First-principles data

* PbHgF3 [R3c]: GGA-PBE DOS near E_F (about ±0.2 eV) 0.465 states/eV per atom
* gallium(II) sulfide, 2D sheet: HSE06@PBE computed E_gap 3.35 eV
* SiTi [Fm-3m], -1.5% biaxial strain in the (001) plane, other dimensions held: GGA-PBEsol computed E_gap 0.00 eV; vs experiment: unstrained SiTi (Pnma): band gap 0 eV (metallic, no gap)
* InGaSeTe [P-6m2]: PET-MAD-S 1.6+D3(BJ) (machine-learned potential) C44 9.09 GPa, ν (Hill average) 0.254
* ZrTaNb4N6 [P3m1], +1.5% equibiaxial strain in (0001): GGA-PBEsol mean atomic volume 10.9 Å^3/atom
* As4SeS [P3m1]: r2SCAN+rVV10 computed E_gap 0.00 eV
* HfZrS2Se2 [P3m1]: PBE+D3(BJ) electron band mass 0.50 mₑ
* SnSiGe2 [C2/m], -1% equibiaxial strain in (001): PET-OMat-S (machine-learned potential) energy difference ΔE with respect to the unstrained lattice 1.781 meV per atom, average in-plane stress (tensile positive) -1.121 GPa
* SnGeSe4 [P2/m], -1.5% biaxial strain in the (100) plane: PBE+D3(BJ) average in-plane stress (tensile positive) -1.825 GPa
* SnWO5 [I4mm]: r2SCAN meta-GGA computed E_gap 2.60 eV
* Ge2SSe, 2D sheet, strained -1.2% along both in-plane axes: GGA-PBE EA 3.37 eV
* InGaSe3 [C2/m]: GGA-PBEsol mean atomic volume 24.4 Å^3/atom
* Pb2HfSnO6 [P4/mmm]: GGA-PBE a-axis lattice constant 4.152 angstrom, length of lattice vector c 8.228 angstrom, volumetric mass density 9.456 g/cm³, mean nearest-neighbour (NN) spacing 2.233 angstrom
* zinc indium selenide [Ama2]: SevenNet-0+D3(BJ) (machine-learned potential) aggregate shear-wave velocity V_S 1.639 km s⁻¹, Debye temperature from elastic constants 182.7 K
* Al3V3P8 [R3]: GGA-PBE (remark: doubtful: it includes the strain energy of another functional's geometry) enthalpy of formation -0.14 eV per atom
* Sn2S3Se [P3m1]: GW (G0W0 from LDA) computed E_gap 0.90 eV